Calculated properties

Crystal, System, Method, Remark, Reaction energy for dissociation at 0 K [eV]
reaction InBr3(C2H4)⁺(g) → InBr3⁺(g) + C2H4(g), -, ωB97M-V//ωB97X-D3(BJ), not checked against measurements, 1.15
the gas-phase dissociation Sb(vinyl)⁺ → Sb + C2H3⁺, -, ωB97M-V//ωB97X-D3(BJ), not checked against measurements, 3.18
the gas-phase dissociation ScF⁺ → Sc⁺ + F, -, ωB97M-V//ωB97X-D3(BJ), not checked against measurements, 6.12
gas-phase dissociation Ga(MeCp)Me⁻ (rearranged) → GaMe + MeCp⁻, -, ωB97M-V//ωB97X-D3(BJ), not checked against measurements, 1.14
gas-phase dissociation BH(OEt)⁻ → B(OEt)⁻ (as loosely held pieces) + H, -, ωB97M-V//ωB97X-D3(BJ), not checked against measurements, 1.60
gas-phase dissociation NbMe5⁺ → NbMe4 + CH3⁺, -, ωB97M-V//ωB97X-D3(BJ), not checked against measurements, 3.76
gas-phase dissociation TeCl(OiPr)⁺ → TeCl⁺ + OiPr, -, ωB97M-V//ωB97X-D3(BJ), not checked against measurements; the ion is at best metastable, 3.00
gas-phase dissociation RhCp(PMe3)⁺ → Rh(PMe3) + Cp⁺, -, ωB97M-V//ωB97X-D3(BJ), not checked against measurements, 5.55
gas-phase dissociation AcOnBu⁺ (rearranged) → CH3CH2CH2CH2O⁺ (rearranged) + CH3CO, parent molecule: butyl acetate, ωB97M-V//ωB97X-D3(BJ), not checked against measurements, 1.33
gas-phase dissociation Zr(NH2)(NMe2)2⁻ → Zr(NH2)(NMe2)⁻ + NMe2, -, ωB97M-V//ωB97X-D3(BJ), not checked against measurements, 3.56
the gas-phase dissociation CrO2I2⁺ (rearranged) → CrOI2⁺ + O, -, ωB97M-V//ωB97X-D3(BJ), "not checked against measurements; unsure, as CCSD(T) disagrees; the double hybrid and the other functionals disagree; a ground state's spin is unsure; spin-contaminated", 3.71
the gas-phase dissociation MoMeF⁺ → MoF⁺ + CH3, -, ωB97M-V//ωB97X-D3(BJ), not checked against measurements, 2.37